{"formula": "amorphous SiO2 surface model (OH coverage = 4.1 nm⁻²)", "case": "band of the bend of OH bonded to Si (the lower in wavenumber of 2 such; 3 modes per cell) at the reacting site before the step O-H* + O-Ru(C5H5)* → (O)2Ru* + CpH (earlier: RuCp2 binds at O-H and loses Cp as CpH), 1.5 nm² cell", "xc": "r2SCAN+rVV10", "remark": "such values missed their lab check in r2SCAN+rVV10; one small patch, and a learned potential made the glass", "lowest harmonic frequency in the band [cm^-1]": 852, "harmonic wavenumber of the highest mode in the band [cm^-1]": 889, "harmonic vibrational wavenumber for light polarised along the surface normal [cm^-1]": 863, "harmonic vibrational frequency (E ∥ surface) [cm^-1]": 857}